Calculated properties

Calculations on MnH4P2O6 [C2/c, no. 15] (transition: Néel) with HSE06 fit to orders yield a Curie-Weiss temperature from HSE06 energy mapping of -10 K.